Calculated properties

MoH in P63/mmc | DFT (PBEsol) | logarithmic mean energy of the phonons that couple 25.2 meV | London penetration depth without defects 49 nm | coherence length without defects 237 nm | spread of the superconducting gap over the Fermi surface 28 % | product of λ and the phonons' mean square energy 931 meV²
alpha2-Ti3Ga | DFT (PBEsol) | logarithmic mean energy of the phonons that couple 21.9 meV | product of λ and the phonons' mean square energy 147 meV²
ThTl3 in Pm-3m | DFT (PBEsol) | logarithmic mean energy of the phonons that couple 8.0 meV | London penetration depth without defects 36 nm | coherence length without defects 5239 nm | product of λ and the phonons' mean square energy 33 meV²
CaCuH3 in Pm-3m | DFT (PBEsol) | logarithmic mean energy of the phonons that couple 72.4 meV | product of λ and the phonons' mean square energy 1616 meV²
LaTh2Sb3 in P-3m1, no. 164 | DFT (PBEsol) | logarithmic mean energy of the phonons that couple 10.7 meV | product of λ and the phonons' mean square energy 39 meV²
PtZnGe in F-43m, no. 216 | DFT (PBEsol) | logarithmic mean energy of the phonons that couple 5.5 meV | London penetration depth without defects 38 nm | coherence length without defects 108 nm | spread of the superconducting gap over the Fermi surface 28 % | product of λ and the phonons' mean square energy 110 meV²
PtTe2 in P-3m1 | DFT (PBEsol) | logarithmic mean energy of the phonons that couple 12.2 meV | product of λ and the phonons' mean square energy 66 meV²
CaRhBN in P4/nmm, no. 129 | DFT (PBEsol) | logarithmic mean energy of the phonons that couple 19.6 meV | London penetration depth without defects 50 nm | coherence length without defects 754 nm | spread of the superconducting gap over the Fermi surface 102 % | product of λ and the phonons' mean square energy 399 meV²
LuCuSb2 in P4/nmm, no. 129 | DFT (PBEsol) | logarithmic mean energy of the phonons that couple 9.1 meV | London penetration depth without defects 42 nm | coherence length without defects 8181 nm | product of λ and the phonons' mean square energy 58 meV²
CuBe in P213, no. 198 | DFT (PBEsol) | logarithmic mean energy of the phonons that couple 22.3 meV | London penetration depth without defects 37 nm | coherence length without defects 132 nm | spread of the superconducting gap over the Fermi surface 63 % | product of λ and the phonons' mean square energy 774 meV²
ZrHS in P-6m2 | DFT (PBEsol) | logarithmic mean energy of the phonons that couple 16.9 meV | London penetration depth without defects 58 nm | coherence length without defects 6 nm | spread of the superconducting gap over the Fermi surface 42 % | product of λ and the phonons' mean square energy 3626 meV²
Mg3AgAl3Si2 in P-62m, no. 189 | DFT (PBEsol) | logarithmic mean energy of the phonons that couple 20.7 meV | London penetration depth without defects 48 nm | coherence length without defects 2707 nm | product of λ and the phonons' mean square energy 267 meV²